compound; system; functional; remark; lower principal strain of the electrode to fit the film (positive if tensile) [%]; higher principal strain of the electrode to fit the film (positive if tensile) [%]
(001)-oriented tetragonal BaTiO3 film (P4mm) sandwiched between shorted oxygen-terminated RuO2(110) electrodes; 11 cation planes thick, ending in TiO2, rutile RuO2 strained to fit the film, abrupt single-domain model; r2SCAN+rVV10; not checked against measurements; -0.9; 0.7
wurtzite-phase AlN(0001) capacitor with IrO2-terminated SrIrO3(001) top and bottom electrodes shorted together; 8 cation planes thick, cubic perovskite SrIrO3 strained to fit the film, single domain; r2SCAN+rVV10; not checked against measurements; -4.1; -0.3